{"formula": "reaction Ti(CH3CH(CH3)O)(CH3C(CH3)O)* → Ti(CH3CH(CH3)O)* + CH3C(CH3)O* on Si/Ti-terminated Ti5Si3(0001)", "xc": "rev-vdW-DF2", "remark": "the saddle has no imaginary mode on a rigid slab; the program warned about an electronic state", "Ti-O bond length in the transition state (breaking bond) [Å]": 2.85, "transition-state net Bader charge of the adsorbate [e]": -0.61, "zero-point energy contribution to the forward activation barrier [eV]": -0.01}